[optB86b-vdW] orthorhombic Ge₂Mo (remark: doubtful: it includes the strain energy of another functional's geometry): formation enthalpy = -0.17 eV/atom
[r2SCAN] BaNaP [P6̄2m, #189]: formation enthalpy = -0.98 eV/atom
[PBEsol] ordered Na₀.₅Li₀.₅Ta₀.₅Nb₀.₅O₃ [R3, #146]: formation enthalpy = -2.66 eV/atom
[MACE-MPA-0 (machine-learned potential)] ThGaSi [I-4m2]: formation enthalpy = -0.65 eV/atom